compound  symmetry  system  experiment  functional  remark  result
AuS₂Sc  P3m1  -  -  r²SCAN  -  me* 0.85 m_0
BaCaFeO₅Sr  Imm2  P = 8 GPa  -  MVS  -  D(E) averaged from about 0.2 eV below to about 0.2 eV above EF 0.287 states/eV per atom; spin polarization P close to the Fermi level 98.49 %
Nb2Mo3Al  R-3m  -  -  HSE06  -  calculated electronic band gap 0.0 eV
Hf₂Mg₃Sc₆Ti  Cmmm  -  -  HISS+SOC  -  D(E) averaged from about 0.4 eV below to about 0.4 eV above EF 0.655 states/eV per atom; MgSc₂Hf–MgSc₂Ti mixing energy (P4/mmm endmembers as reference) 7.467 meV/atom
Pb₇Sn₃  C2/m  -  -  r²SCAN  without LO-TO splitting  highest Γ-point phonon frequency 74 cm⁻¹
beta-beryllium monoxide  -  uniaxial strain ε = +2% along [110]  unstrained BeO (bromellite, P63mc): highest zone-centre phonon 1097 cm⁻¹ (Raman)  HSE06  without LO-TO splitting  highest Γ-point phonon frequency 996 cm⁻¹
In₂Ni₆Sc₃Zn  Immm  -  -  SevenNet-0 (machine-learned potential)  -  formation enthalpy -0.5 eV/atom
SnTi₂  P6₃/mmc  under biaxial strain of +3% in the (0001) plane  -  PBEsol  -  lowest zone-centre optic mode frequency (negative when imaginary) 82.72 cm⁻¹
S₃Te₂Zn₅  C2  uniaxial strain ε = +1.5% along [010]  -  HSE06  -  longest Zn–neighbour distance in the first coordination sphere 2.641 angstrom; mean transverse strain ε_trans -0.530 %
AlGa₂Sb₃  Cmc2₁  -  -  PBEsol+D3  doubtful: it includes the strain energy of another functional's geometry  formation enthalpy -0.1 eV/atom
AsBi₃Te₆  R3m  -  -  r2SCAN+D3(BJ)  without LO-TO splitting  highest Γ-point phonon frequency 176 cm⁻¹
BaRhSiO6  P312  -  -  r²SCAN  -  ρ 4.899 g/cm3; ⟨dNN⟩ 1.899 angstrom; length of lattice vector a 4.958 angstrom; mean Rh-site bond distance (CN = 6) 1.927 angstrom